Simulation summary

ZnBeSe2 [P3m1] was studied in r2SCAN, where its mean Bader atomic volume of zinc equals 13.9 Å^3, its mean Bader atomic volume of beryllium equals 2.6 Å^3 and its mean Bader atomic volume of selenium equals 31.7 Å^3.
LaAuGa [Pnma] was studied in r2SCAN, where its mean Bader atomic volume of lanthanum equals 22.3 Å^3, its mean Bader atomic volume of gold equals 28.0 Å^3 and its mean Bader atomic volume of gallium equals 19.7 Å^3.
Zn3SnS2F6 [P-3m1] was studied in r2SCAN, where its mean Bader atomic volume of zinc equals 11.9 Å^3, its mean Bader atomic volume of tin equals 9.4 Å^3, its mean Bader atomic volume of sulfur equals 26.3 Å^3 and its mean Bader atomic volume of fluorine equals 13.9 Å^3.
Within r2SCAN, CmF3 [P63/mmc, hexagonal] is found to have a ⟨V_Bader⟩(Cm) of 15.7 Å^3 and a mean Bader atomic volume of fluorine of 11.9 Å^3.
Pt2NiSe4 [Fd-3m, cubic] was studied in r2SCAN, where its mean Bader atomic volume of nickel equals 15.2 Å^3, its mean Bader atomic volume of platinum equals 17.5 Å^3 and its mean Bader atomic volume of selenium equals 21.8 Å^3.
ZnHgKF6 [P-31c, trigonal] was studied in r2SCAN, where its mean Bader atomic volume of potassium equals 21.0 Å^3, its mean Bader atomic volume of mercury equals 17.2 Å^3, its mean Bader atomic volume of zinc equals 8.2 Å^3 and its mean Bader atomic volume of fluorine equals 16.7 Å^3.
Ag2O5Se [Pnnm, orthorhombic] was studied in r2SCAN, where its mean Bader atomic volume of silver equals 17.7 Å^3, its mean Bader atomic volume of selenium equals 8.5 Å^3 and its mean Bader atomic volume of oxygen equals 15.5 Å^3.
SnYKBr6 [P-31c, trigonal] was studied in r2SCAN+rVV10, where its mean Bader atomic volume of potassium equals 22.2 Å^3, its mean Bader atomic volume of yttrium equals 14.8 Å^3, its mean Bader atomic volume of tin equals 23.4 Å^3 and its mean Bader atomic volume of bromine equals 42.8 Å^3.
Within r2SCAN+rVV10, NiTaRb2Se4 [Fddd, orthorhombic] is found to have a mean Bader atomic volume of rubidium of 28.9 Å^3, a mean Bader atomic volume of nickel of 14.5 Å^3, a mean Bader atomic volume of tantalum of 16.1 Å^3 and a mean Bader atomic volume of selenium of 37.5 Å^3.
Ti3Am3MnNaO12 [P1, triclinic] was studied in r2SCAN+U, where its mean Bader atomic volume of sodium equals 8.2 Å^3, its mean Bader atomic volume of manganese equals 8.8 Å^3, its mean Bader atomic volume of americium equals 16.7 Å^3, its mean Bader atomic volume of titanium equals 6.8 Å^3 and its mean Bader atomic volume of oxygen equals 12.4 Å^3.
BaIrZn2Sn [P4/mmm] was studied in r2SCAN, where its mean Bader atomic volume of barium equals 28.6 Å^3, its mean Bader atomic volume of iridium equals 25.7 Å^3, its mean Bader atomic volume of zinc equals 20.2 Å^3 and its mean Bader atomic volume of tin equals 28.8 Å^3.
In2Se3 [C2/m, monoclinic] was studied in r2SCAN+rVV10, where its mean Bader atomic volume of indium equals 16.8 Å^3 and its mean Bader atomic volume of selenium equals 32.2 Å^3.
Within r2SCAN+rVV10, CeCs2Cl8 [C2/m, monoclinic] is found to have a mean Bader atomic volume of cesium of 39.4 Å^3, a mean Bader atomic volume of cerium of 17.4 Å^3 and a mean Bader atomic volume of chlorine of 33.2 Å^3.
CuSb2 [P-3m1, trigonal] was studied in r2SCAN+rVV10, where its mean Bader atomic volume of copper equals 14.7 Å^3 and its mean Bader atomic volume of antimony equals 26.4 Å^3.
Within r2SCAN, InAu4Sr3 [Immm, orthorhombic] is found to have a mean Bader atomic volume of strontium of 20.5 Å^3, a mean Bader atomic volume of gold of 36.5 Å^3 and a mean Bader atomic volume of indium of 28.8 Å^3.
Within r2SCAN, Ag5Eu [P6/mmm, hexagonal] is found to have a mean Bader atomic volume of europium of 22.1 Å^3 and a mean Bader atomic volume of silver of 21.0 Å^3.
Within r2SCAN+rVV10, La3PS6 [Cmc21, orthorhombic] is found to have a mean Bader atomic volume of lanthanum of 21.6 Å^3, a mean Bader atomic volume of phosphorus of 19.5 Å^3 and a mean Bader atomic volume of sulfur of 30.8 Å^3.
IrBiYO6 [P-31c, trigonal] was studied in r2SCAN, where its mean Bader atomic volume of yttrium equals 12.5 Å^3, its mean Bader atomic volume of bismuth equals 18.0 Å^3, its mean Bader atomic volume of iridium equals 10.8 Å^3 and its mean Bader atomic volume of oxygen equals 14.0 Å^3.
Pt6MnTi [P63/mmc, hexagonal] was studied in r2SCAN, where its mean Bader atomic volume of titanium equals 8.8 Å^3, its mean Bader atomic volume of manganese equals 9.5 Å^3 and its mean Bader atomic volume of platinum equals 17.0 Å^3.
Within r2SCAN, LiCeSn2 [Cmcm] is found to have a mean Bader atomic volume of lithium of 3.3 Å^3, a mean Bader atomic volume of cerium of 25.0 Å^3 and a mean Bader atomic volume of tin of 35.4 Å^3.
Within r2SCAN, PtCo5 [Amm2, orthorhombic] is found to have a mean Bader atomic volume of cobalt of 10.7 Å^3 and a mean Bader atomic volume of platinum of 16.4 Å^3.
Ca6N2Se3 [R-3c] was studied in r2SCAN, where its mean Bader atomic volume of calcium equals 13.7 Å^3, its mean Bader atomic volume of nitrogen equals 19.8 Å^3 and its mean Bader atomic volume of selenium equals 39.3 Å^3.
HfZrRh4Zn2 [P4/mmm] was studied in r2SCAN, where its mean Bader atomic volume of hafnium equals 12.1 Å^3, its mean Bader atomic volume of zirconium equals 12.1 Å^3, its mean Bader atomic volume of rhodium equals 18.4 Å^3 and its mean Bader atomic volume of zinc equals 12.0 Å^3.
GaRh4Sr2Sb3 [P-4m2, tetragonal] was studied in r2SCAN, where its mean Bader atomic volume of strontium equals 18.2 Å^3, its mean Bader atomic volume of rhodium equals 22.1 Å^3, its mean Bader atomic volume of gallium equals 16.5 Å^3 and its mean Bader atomic volume of antimony equals 23.5 Å^3.
Within r2SCAN, CrCuKSe3 [P21/m, monoclinic] is found to have a mean Bader atomic volume of potassium of 21.5 Å^3, a mean Bader atomic volume of copper of 12.8 Å^3, a mean Bader atomic volume of chromium of 10.7 Å^3 and a mean Bader atomic volume of selenium of 31.0 Å^3.
Within r2SCAN, PbZr2Y [Cmcm, orthorhombic] is found to have a mean Bader atomic volume of yttrium of 18.4 Å^3, a mean Bader atomic volume of zirconium of 22.4 Å^3 and a mean Bader atomic volume of lead of 41.5 Å^3.
ordered CaMg0.5Zn1.5Au2 [P-4m2, tetragonal] was studied in r2SCAN, where its mean Bader atomic volume of calcium equals 14.7 Å^3, its mean Bader atomic volume of magnesium equals 6.8 Å^3, its mean Bader atomic volume of gold equals 29.9 Å^3 and its mean Bader atomic volume of zinc equals 16.5 Å^3.
Within r2SCAN, AgCsH2 [I-42d, tetragonal] is found to have a mean Bader atomic volume of cesium of 34.8 Å^3, a mean Bader atomic volume of silver of 25.0 Å^3 and a mean Bader atomic volume of hydrogen of 9.2 Å^3.
VCeF6 [C2/m, monoclinic] was studied in r2SCAN+U, where its mean Bader atomic volume of cerium equals 19.0 Å^3, its mean Bader atomic volume of vanadium equals 7.8 Å^3 and its mean Bader atomic volume of fluorine equals 17.1 Å^3.
CuMn4AlSe8 [F-43m] was studied in r2SCAN, where its mean Bader atomic volume of copper equals 15.1 Å^3, its mean Bader atomic volume of manganese equals 11.3 Å^3, its mean Bader atomic volume of aluminum equals 6.8 Å^3 and its mean Bader atomic volume of selenium equals 28.9 Å^3.
Within r2SCAN+U+rVV10, MoOI2 [C2/m, monoclinic] is found to have a mean Bader atomic volume of molybdenum of 14.0 Å^3, a mean Bader atomic volume of oxygen of 14.5 Å^3 and a mean Bader atomic volume of iodine of 39.8 Å^3.
triclinic CeP5O14 was studied in r2SCAN+U, where its mean Bader atomic volume of cerium equals 17.5 Å^3, its mean Bader atomic volume of phosphorus equals 2.9 Å^3 and its mean Bader atomic volume of oxygen equals 16.8 Å^3.